monoclinic HfO2 (P21/c), F on O's site next to Lu on Hf's site, charge +1, spin 1/2, on the O site with 3 Hf at a mean 2.08 Å, about C1 symmetry, nucleus: Hf with 7 O at 2.04 to 2.26 Å, 3.51 Å from the atom with the most spin | PBEsol on HSE06 geometries | net spin within the atom's Voronoi cell -0.004 electrons